At the r²SCAN+rVV10 level, HfMo₂O₈ (P-3m1, trigonal) shows a layer electron affinity of 5.27 eV, a layer thickness between outermost nuclei of 6.90 Å, a layer strain when freed of -0.2 %, a layer spacing in the crystal of 5.64 Å and a shortest contact between layers of 3.12 Å.
At the r²SCAN+rVV10 level, Au(O₂)F (C222₁, orthorhombic) shows a layer electron affinity of 5.61 eV, a layer thickness between outermost nuclei of 2.28 Å, a layer spacing in the crystal of 3.82 Å and a shortest contact between layers of 2.73 Å.